DFT results

formula & case & functional & net unpaired spin on all gallium atoms combined [electrons] & net unpaired spin on all manganese atoms combined [electrons] & net unpaired spin on all nitrogen atoms combined [electrons] & net unpaired spin on all phosphorus atoms combined [electrons] \\
\hline
wurtzite gallium nitride & Mn$_{Ga}$–P$_{N}$ pair, q = 0, S = 2, approx. C3v & PBEsol on HSE06 geometries & 0.16 & 3.54 & 0.38 & -0.08 \\